Computed values

Task: estimate the rev-vdW-DF2 result for an ordered monolayer of the phosphonic acid C10H6F17O3P (R-PO(OH)2 → RPO3H* + ½ H2, R = 1H,1H,2H,2H-perfluorodecyl) on adsorbate-free Al(111) surface (3.63 molecules/nm², 1 per cell).
Answer: no. of gauche bonds in tails 0 per cell, mean number of adsorbate–substrate bonds 2 per molecule and average O(molecule)–Al(surface) bond distance 1.91 angstrom

Q: What does rev-vdW-DF2 give for an ordered monolayer of the phosphonic acid C8H19O3P (R-PO(OH)2 → RPO3H* + H*, R = octyl, H* on a surface anion) on bare tetragonal SrTiO3(001), TiO2-ended (3.3 molecules per nm², 1 per cell)?
A: The no. of gauche bonds in tails is 0 per cell, the mean number of adsorbate–substrate bonds is 2 per molecule and the average O(molecule)–Ti(surface) bond distance is 2.00 angstrom.